Calculated properties

HSE06 gives a pair made of the Al vacancy and Al-site Zn in wurtzite AlN (charge -1, spin 3/2, about Cs symmetry, nucleus: Al with 4 N at 1.86 to 1.89 Å, 5.02 Å from the atom with the most spin, mean of 2 alike) (remark: the isotropic part lacks core polarization) a ²⁷Al principal hyperfine constant A<sub>ii</sub> (smallest in magnitude) of -8.48 MHz, a ²⁷Al principal hyperfine constant A<sub>ii</sub> (middle in magnitude) of -9.48 MHz and a largest-magnitude principal component of A(²⁷Al) of -9.63 MHz.